First-principles data

Crystal  Space group  System  Method  Remark  Result
CdAsTe3  C2/m, No. 12  -  PBE+D3(BJ)  doubtful  D(E) averaged from about 0.2 eV below to about 0.2 eV above EF 0.174 states/eV per atom
Re3N  P-6m2, No. 187  under biaxial strain of +3% in the (11-20) plane  r2SCAN  doubtful: the k-mesh, or the interpolation on it, may be too coarse  D(E) averaged from about 0.2 eV below to about 0.2 eV above EF 0.454 states/eV per atom; Fermi velocity averaged over the Fermi surface 5.880 10⁵ m/s
GaIn2BaNaP4  P-42m, No. 111  -4.5% [001] uniaxial strain  r2SCAN  doubtful  D(E) averaged from about 0.2 eV below to about 0.2 eV above EF 0.027 states/eV per atom
IrPdGe  P63/mmc, No. 194  -  LDA  -  D(E) averaged from about 0.2 eV below to about 0.2 eV above EF 0.551 states/eV per atom
NiAgCu2  I-4m2  +2.4% uniaxial strain along [110], other dimensions held  LDA  -  D(E) averaged from about 0.2 eV below to about 0.2 eV above EF 0.464 states/eV per atom; Fermi velocity averaged over the Fermi surface 5.751 10⁵ m/s; E_strain 5.758 meV/atom; uniaxial tensile stress (negative in compression) 6.068 GPa
In2CO  P4/mmm, No. 123  -  PBE+D4  doubtful  D(E) averaged from about 0.2 eV below to about 0.2 eV above EF 0.159 states/eV per atom
hexagonal close-packed palladium  -  -  PBEsol  -  D(E) averaged from about 0.2 eV below to about 0.2 eV above EF 2.362 states/eV per atom
GeWO5  Pm, No. 6  lattice parameters set to SnWO5 values  PBEsol  doubtful  D(E) averaged from about 0.2 eV below to about 0.2 eV above EF 0.050 states/eV per atom